Simulation summary

1. Cr3 Ga1 (Pm-3n), Ge substitutional on Ga (Ge_{Ga}), 25% Ge: rSCAN density of states within about 0.4 eV of the Fermi energy 0.668 states/eV per atom
2. AlGaB2N4 (Amm2): PBEsol+D3(BJ) (remark: doubtful: it includes the strain energy of another functional's geometry) energy of mixing ΔE_mix (reference states: AlB₃N₄ and AlGa₃N₄, both in space group Amm2) 149.4 meV/atom